Within rev-vdW-DF2, Al(C<sub>2</sub>H<sub>5</sub>)(acac)* decomposition to Al(C<sub>2</sub>H<sub>5</sub>)* and acac* over Al/Co-terminated CoAl(110) (acac: acetylacetonate) (remark: this method puts whole depositions too far uphill; the program warned about an electronic state) is found to have a ΔE of reaction with adsorbates at infinite separation of 0.53 eV.
Within r²SCAN+rVV10, the reaction MoO2Cl* + H2 → MoHO2* + HCl on a-HfO<sub>2</sub> (6.7 OH/nm²) bearing O-MoO<sub>2</sub>Cl* from O-H* + MoO<sub>2</sub>Cl<sub>2</sub> → O-MoO<sub>2</sub>Cl* + HCl (surface cell area 1.19 nm²) (remark: not checked against measurements; one patch of a glass that a learned potential made; the gaseous product is hardly bound there) is found to have a ΔE<sub>rxn</sub> (separated reactants → adsorbed products) of 1.32 eV.
Within optB88-vdW//r²SCAN+rVV10, the reaction O-[C5H15N2Si]* + MoO2Cl2 → O-MoOCl2(O[C5H15N2Si])* at a full inhibitor layer of tris(dimethylamino)(methyl)silane (bound by SiMe(NMe2)3 + H* → SiC5H15N2* + C2H7N; 1.4 per nm²) on amorphous SiO2 with 4.1 OH per nm² (1.45 nm² cell) (remark: not checked against measurements; one patch of a glass that a learned potential made; other bonds change too; the slab has a lower form) is found to have a ΔE<sub>rxn</sub> (separated reactants → adsorbed products) of -1.02 eV.
Within r²SCAN+rVV10, the reaction H* + H* → H2(g) (recombinative desorption) at neighbouring atoms of two dimers in one row (Si-H and Ge-H) on H-covered Si<sub>0.75</sub>Ge<sub>0.25</sub>(001)-2×1, coherently strained to Si (−1.0% in-plane strain) (2.36 nm² supercell) (remark: not checked against measurements; one random arrangement of the alloy) is found to have an energy of reaction to the separated products of 2.05 eV, a reaction energy to the adsorbed products, before desorption of 2.00 eV and an energy required to desorb the gaseous product of 0.05 eV.
the elementary step CH<sub>2</sub>CHCHCO* + * → CH<sub>2</sub>CHCH* + CO* on Ir(211) was studied in RPBE//rev-vdW-DF2 (remark: not checked against measurements), where its ΔE of reaction with adsorbates at infinite separation equals -1.14 eV.
Within RPBE//rev-vdW-DF2, the reaction cyclo[CCCH2CHCHCCH2CH]* + O* → cyclo[CCCH2CHCHCCHCH]* + OH* on Rh(111) (remark: not checked against measurements) is found to have a ΔE of reaction with adsorbates at infinite separation of 0.11 eV.
the reaction Al(CH3CH(CH2)CH3)2(dmap)* → Al(CH3CH(CH2)CH3)2* + dmap* on Al-terminated θ-CuAl2(001) (dmap: 1-dimethylamino-2-propoxide) was studied in RPBE//rev-vdW-DF2 (remark: this method puts whole depositions too far uphill), where its ΔE of reaction with adsorbates at infinite separation equals -0.22 eV.
Within r²SCAN+rVV10, the reaction Si-H + NH3 → Si-NH2 + H2 of one molecule with one Si-H bond in hydrogenated a-SiCN containing 21 atom % H (Si<sub>46</sub>N<sub>32</sub>C<sub>26</sub>H<sub>28</sub> supercell) (at one 1.49 Å bond picked for a low product, with the attacked Si bonded to 1 H, 2 N and 1 C, and the leaving H to 1 Si) (remark: this method missed its lab check on reaction energies; the glass is a bond-switching model; this glass's gap and easiest reactions may be those of defects) is found to have a net reaction energy (zero at infinitely separated molecule and glass, byproduct evolved as free gas, exothermic negative) of -0.81 eV.